monoclinic ZrO2, Ti(Zr)-V(O) complex, charge 0, spin 1, on the O site with 3 Zr at a mean 2.09 Å, about C1 symmetry, nucleus: O with 4 Zr at 2.10 to 2.28 Å, 4.92 Å from the atom with the most spin
functional: HSE06
¹⁷O isotropic hyperfine coupling constant: -2.91 MHz
¹⁷O anisotropic HFCC A_aniso (A∥ = A_iso + 2A_aniso): -0.58 MHz
net unpaired spin inside the atomic Voronoi polyhedron: 0.008 electrons
Ns↑ − Ns↓ in the atom's PAW sphere: 0.001 electrons
p contribution to the site's PAW-sphere spin magnetisation: 0.004 electrons

m-HfO2, F(O)-Sn(Hf) complex, charge 0, spin 1/2, on the O site with 3 Hf at a mean 2.08 Å, about C1 symmetry, nucleus: O with 3 Hf at 2.09 to 2.20 Å, 2.55 Å from the atom with the most spin
functional: PBEsol on HSE06 geometries
remark: this charge is never the stable one
¹⁷O isotropic hyperfine coupling constant: -44.0 MHz
¹⁷O anisotropic HFCC A_aniso (A∥ = A_iso + 2A_aniso): -8.91 MHz
¹⁷O quadrupolar coupling constant CQ: 0.69 MHz
net unpaired spin inside the atomic Voronoi polyhedron: 0.071 electrons

alpha-Al2O3 in R-3c, Ge(Al)-Zr(Al) complex, charge -1, spin 1/2, about C3 symmetry, nucleus: O with 2 Al at 1.78 to 1.79 Å and 1 Zr at 2.02 Å, 2.63 Å from the atom with the most spin, mean of 3 alike
functional: DD-PBE0 on HSE06 geometries
¹⁷O isotropic hyperfine coupling constant: 0.68 MHz
¹⁷O anisotropic HFCC A_aniso (A∥ = A_iso + 2A_aniso): -2.51 MHz
¹⁷O quadrupolar coupling constant CQ: -3.66 MHz
net unpaired spin inside the atomic Voronoi polyhedron: 0.018 electrons

rutile TiO2, Al(Ti)-F(O) complex, charge -1, spin 1/2, about C1 symmetry, nucleus: O with 3 Ti at 1.88 to 2.04 Å, 2.04 Å from the atom with the most spin, mean of 2 alike
functional: r²SCAN on HSE06 geometries
remark: in a test radical the isotropic part was over 25% off the all-electron value
¹⁷O isotropic hyperfine coupling constant: 3.07 MHz
¹⁷O anisotropic HFCC A_aniso (A∥ = A_iso + 2A_aniso): -1.65 MHz

ordered Hf0.5Zr0.5O2 in Pc, N(O)-Sc(Hf) complex, polar orthorhombic phase, Hf and Zr in alternate (001) planes, charge +3, spin 1/2, on the O site with 2 Hf and 1 Zr at a mean 2.11 Å, about C1 symmetry, nucleus: O with 1 N at 1.34 Å, 1 Sc at 2.14 Å, 1 Zr at 2.37 Å and 1 Hf at 2.85 Å, 1.34 Å from the atom with the most spin
functional: HSE06
¹⁷O isotropic hyperfine coupling constant: -20.1 MHz
¹⁷O anisotropic HFCC A_aniso (A∥ = A_iso + 2A_aniso): -35.6 MHz
¹⁷O quadrupolar coupling constant CQ: -12.2 MHz
electric field gradient asymmetry parameter: 0.42
net unpaired spin inside the atomic Voronoi polyhedron: 0.192 electrons
Ns↑ − Ns↓ in the atom's PAW sphere: 0.003 electrons

MgO in Fm-3m, Ga(Mg), charge 0, spin 1/2, about Oh symmetry, nucleus: O with 6 Mg at 2.10 to 2.11 Å, 3.64 Å from the atom with the most spin, mean of 8 alike
functional: HSE06
remark: this charge is never the stable one
¹⁷O isotropic hyperfine coupling constant: -4.86 MHz
¹⁷O anisotropic HFCC A_aniso (A∥ = A_iso + 2A_aniso): -0.22 MHz
¹⁷O quadrupolar coupling constant CQ: 0.01 MHz
net unpaired spin inside the atomic Voronoi polyhedron: 0.001 electrons
Ns↑ − Ns↓ in the atom's PAW sphere: 0.001 electrons

tetragonal SrTiO3, Os(Ti), charge +1, spin 3/2, about C1 symmetry, nucleus: O with 2 Ti at 1.88 to 2.03 Å and 2 Sr at 2.68 to 2.70 Å, 4.27 Å from the atom with the most spin, mean of 2 alike
functional: PBEsol on HSE06 geometries
remark: some of the distortion may be the host's own
¹⁷O isotropic hyperfine coupling constant: -0.27 MHz
¹⁷O anisotropic HFCC A_aniso (A∥ = A_iso + 2A_aniso): -0.53 MHz
¹⁷O quadrupolar coupling constant CQ: -0.47 MHz
net unpaired spin inside the atomic Voronoi polyhedron: 0.009 electrons

β-Ga2O3, Mg(Ga)-S(O) complex, charge 0, spin 1/2, on the O site with 3 Ga at a mean 1.91 Å and the Ga site with 6 O at a mean 2.00 Å, about C1 symmetry, nucleus: O with 3 Ga at 1.86 to 2.03 Å and 1 Mg at 2.14 Å, 2.98 Å from the atom with the most spin
functional: r²SCAN on HSE06 geometries
remark: this charge is never the stable one; in a test radical the isotropic part was over 25% off the all-electron value
¹⁷O isotropic hyperfine coupling constant: -8.99 MHz
¹⁷O anisotropic HFCC A_aniso (A∥ = A_iso + 2A_aniso): -3.73 MHz

zircon-type HfSiO4, vanadium replacing Hf, charge -1, spin 1, about Cs symmetry, nucleus: O with 1 Si at 1.62 Å, 1 V at 2.10 Å and 1 Hf at 2.22 Å, 2.1 Å from the atom with the most spin, mean of 2 alike
functional: r²SCAN on HSE06 geometries
remark: in a test radical the isotropic part was over 25% off the all-electron value
¹⁷O isotropic hyperfine coupling constant: 2.56 MHz
¹⁷O anisotropic HFCC A_aniso (A∥ = A_iso + 2A_aniso): -1.01 MHz

bixbyite In2O3 in Ia-3, Tc on In's site, charge +3, spin 1/2, on the In site with 6 O at a mean 2.19 Å, about C2 symmetry, nucleus: O with 4 In at 2.12 to 2.24 Å, 4.2 Å from the atom with the most spin, mean of 2 alike
functional: r²SCAN on HSE06 geometries
remark: in a test radical the isotropic part was over 25% off the all-electron value
¹⁷O isotropic hyperfine coupling constant: -4.37 MHz
¹⁷O anisotropic HFCC A_aniso (A∥ = A_iso + 2A_aniso): -1.62 MHz

zincite (ZnO), Ag(Zn)-Mg(Zn) complex, charge 0, spin 1/2, about C1 symmetry, nucleus: O with 3 Zn at 1.94 Å and 1 Ag at 2.29 Å, 2.29 Å from the atom with the most spin
functional: PBEsol on HSE06 geometries
¹⁷O isotropic hyperfine coupling constant: -11.2 MHz
¹⁷O anisotropic HFCC A_aniso (A∥ = A_iso + 2A_aniso): -12.9 MHz
¹⁷O quadrupolar coupling constant CQ: 1.06 MHz
net unpaired spin inside the atomic Voronoi polyhedron: 0.080 electrons

low quartz (SiO2), Hf(Si)-Zr(Si) complex, charge +1, spin 1/2, about C1 symmetry, nucleus: O with 1 Si at 1.62 Å and 1 Zr at 1.90 Å, 2.52 Å from the atom with the most spin
functional: PBEsol on HSE06 geometries
¹⁷O isotropic hyperfine coupling constant: -3.56 MHz
¹⁷O anisotropic HFCC A_aniso (A∥ = A_iso + 2A_aniso): -11.0 MHz
¹⁷O quadrupolar coupling constant CQ: -2.28 MHz
net unpaired spin inside the atomic Voronoi polyhedron: 0.067 electrons

C-type Y2O3, N(O)-Si(Y) complex, charge -1, spin 1/2, on the Y site with 6 O at a mean 2.28 Å, about C1 symmetry, nucleus: O with 4 Y at 2.23 to 2.30 Å, 4.26 Å from the atom with the most spin
functional: HSE06
remark: this charge is never the stable one
¹⁷O isotropic hyperfine coupling constant: -17.8 MHz
¹⁷O anisotropic HFCC A_aniso (A∥ = A_iso + 2A_aniso): -3.58 MHz
¹⁷O quadrupolar coupling constant CQ: -1.06 MHz
electric field gradient asymmetry parameter: 0.33
net unpaired spin inside the atomic Voronoi polyhedron: 0.068 electrons
Ns↑ − Ns↓ in the atom's PAW sphere: 0.002 electrons